Sr3AgGa3 in C2/m / DFT-r2SCAN / free-carrier plasma frequency 2.47 eV / root mean square (RMS) electron velocity on the Fermi surface 3.05 ×10⁵ m/s / interconnect figure of merit ρλ 26.9 ×10⁻¹⁶ Ω m² / minimum unscreened plasma frequency 1.49 eV / Drude plasma energy (maximum over directions) 2.93 eV / ρλ along the most favorable axis 19.6 ×10⁻¹⁶ Ω m²
monoclinic La4Al in C2/m, No. 12 / DFT-r2SCAN / free-carrier plasma frequency 2.32 eV / root mean square (RMS) electron velocity on the Fermi surface 2.85 ×10⁵ m/s / interconnect figure of merit ρλ 28.1 ×10⁻¹⁶ Ω m² / minimum unscreened plasma frequency 2.03 eV / Drude plasma energy (maximum over directions) 2.69 eV / ρλ along the most favorable axis 22.3 ×10⁻¹⁶ Ω m²
Fe6NiPt12 in R-3 / DFT-r2SCAN / free-carrier plasma frequency 3.90 eV / root mean square (RMS) electron velocity on the Fermi surface 3.20 ×10⁵ m/s / interconnect figure of merit ρλ 15.1 ×10⁻¹⁶ Ω m² / minimum unscreened plasma frequency 3.88 eV / Drude plasma energy (maximum over directions) 3.95 eV / ρλ along the most favorable axis 13.9 ×10⁻¹⁶ Ω m²
orthorhombic La5Ge2Sb2 in Cmce, No. 64 / r2SCAN+rVV10 / free-carrier plasma frequency 1.62 eV / root mean square (RMS) electron velocity on the Fermi surface 2.02 ×10⁵ m/s / interconnect figure of merit ρλ 40.8 ×10⁻¹⁶ Ω m² / minimum unscreened plasma frequency 1.48 eV / Drude plasma energy (maximum over directions) 1.80 eV / ρλ along the most favorable axis 33.8 ×10⁻¹⁶ Ω m²
BaAg2Ge2 in I4/mmm / DFT-r2SCAN / free-carrier plasma frequency 5.16 eV / root mean square (RMS) electron velocity on the Fermi surface 8.17 ×10⁵ m/s / interconnect figure of merit ρλ 15.4 ×10⁻¹⁶ Ω m² / minimum unscreened plasma frequency 4.63 eV / Drude plasma energy (maximum over directions) 6.07 eV / ρλ along the most favorable axis 11.6 ×10⁻¹⁶ Ω m²
tetragonal La2Au2Sn in P4/mbm, No. 127 / DFT-r2SCAN / free-carrier plasma frequency 3.84 eV / root mean square (RMS) electron velocity on the Fermi surface 5.48 ×10⁵ m/s / interconnect figure of merit ρλ 18.9 ×10⁻¹⁶ Ω m² / minimum unscreened plasma frequency 3.29 eV / Drude plasma energy (maximum over directions) 4.74 eV / ρλ along the most favorable axis 12.4 ×10⁻¹⁶ Ω m²
tetragonal CrCo5As in P4/mmm, No. 123 / DFT-r2SCAN / free-carrier plasma frequency 2.06 eV / root mean square (RMS) electron velocity on the Fermi surface 1.51 ×10⁵ m/s / interconnect figure of merit ρλ 20.0 ×10⁻¹⁶ Ω m² / minimum unscreened plasma frequency 1.27 eV / Drude plasma energy (maximum over directions) 2.36 eV / ρλ along the most favorable axis 14.6 ×10⁻¹⁶ Ω m²
orthorhombic Sr6Mg2In in Fmmm, No. 69 / DFT-r2SCAN / free-carrier plasma frequency 2.94 eV / root mean square (RMS) electron velocity on the Fermi surface 3.99 ×10⁵ m/s / interconnect figure of merit ρλ 25.0 ×10⁻¹⁶ Ω m² / minimum unscreened plasma frequency 2.65 eV / Drude plasma energy (maximum over directions) 3.12 eV / ρλ along the most favorable axis 22.6 ×10⁻¹⁶ Ω m²
tetragonal Cr3GeN in P-42_1m, No. 113 / DFT-r2SCAN / free-carrier plasma frequency 2.05 eV / root mean square (RMS) electron velocity on the Fermi surface 2.07 ×10⁵ m/s / interconnect figure of merit ρλ 26.4 ×10⁻¹⁶ Ω m² / minimum unscreened plasma frequency 1.48 eV / Drude plasma energy (maximum over directions) 2.29 eV / ρλ along the most favorable axis 22.1 ×10⁻¹⁶ Ω m²
tetragonal CaRuSi3 in I4mm, No. 107 / DFT-r2SCAN / free-carrier plasma frequency 4.52 eV / root mean square (RMS) electron velocity on the Fermi surface 5.93 ×10⁵ m/s / interconnect figure of merit ρλ 14.9 ×10⁻¹⁶ Ω m² / minimum unscreened plasma frequency 3.96 eV / Drude plasma energy (maximum over directions) 4.77 eV / ρλ along the most favorable axis 13.4 ×10⁻¹⁶ Ω m²
In5Ga2Bi2 in Cmce / r2SCAN+rVV10 / free-carrier plasma frequency 4.95 eV / root mean square (RMS) electron velocity on the Fermi surface 7.18 ×10⁵ m/s / interconnect figure of merit ρλ 15.6 ×10⁻¹⁶ Ω m² / minimum unscreened plasma frequency 4.54 eV / Drude plasma energy (maximum over directions) 5.25 eV / ρλ along the most favorable axis 14.0 ×10⁻¹⁶ Ω m²
rhombohedral Mg3Zn7Ga2 in R-3m, No. 166 / DFT-r2SCAN / free-carrier plasma frequency 6.11 eV / root mean square (RMS) electron velocity on the Fermi surface 9.29 ×10⁵ m/s / interconnect figure of merit ρλ 13.1 ×10⁻¹⁶ Ω m² / minimum unscreened plasma frequency 5.75 eV / Drude plasma energy (maximum over directions) 6.28 eV / ρλ along the most favorable axis 12.8 ×10⁻¹⁶ Ω m²
orthorhombic CuNiMnSe4 in Imma, No. 74 / DFT-r2SCAN / free-carrier plasma frequency 2.60 eV / root mean square (RMS) electron velocity on the Fermi surface 3.47 ×10⁵ m/s / interconnect figure of merit ρλ 26.9 ×10⁻¹⁶ Ω m² / minimum unscreened plasma frequency 2.53 eV / Drude plasma energy (maximum over directions) 2.67 eV / ρλ along the most favorable axis 25.1 ×10⁻¹⁶ Ω m²
orthorhombic EuMgGe in Pnma, No. 62 / DFT-r2SCAN / free-carrier plasma frequency 1.19 eV / root mean square (RMS) electron velocity on the Fermi surface 1.84 ×10⁵ m/s / interconnect figure of merit ρλ 68.5 ×10⁻¹⁶ Ω m² / minimum unscreened plasma frequency 1.02 eV / Drude plasma energy (maximum over directions) 1.46 eV / ρλ along the most favorable axis 46.3 ×10⁻¹⁶ Ω m²
tetragonal YFeBC in P4/nmm, No. 129 / DFT-r2SCAN / free-carrier plasma frequency 3.29 eV / root mean square (RMS) electron velocity on the Fermi surface 3.44 ×10⁵ m/s / interconnect figure of merit ρλ 17.9 ×10⁻¹⁶ Ω m² / minimum unscreened plasma frequency 3.17 eV / Drude plasma energy (maximum over directions) 3.36 eV / ρλ along the most favorable axis 16.6 ×10⁻¹⁶ Ω m²
tetragonal Ag2AuIn in I4/mmm, No. 139 / DFT-r2SCAN / free-carrier plasma frequency 8.23 eV / root mean square (RMS) electron velocity on the Fermi surface 13.4 ×10⁵ m/s / interconnect figure of merit ρλ 10.0 ×10⁻¹⁶ Ω m² / minimum unscreened plasma frequency 7.41 eV / Drude plasma energy (maximum over directions) 8.61 eV / ρλ along the most favorable axis 9.26 ×10⁻¹⁶ Ω m²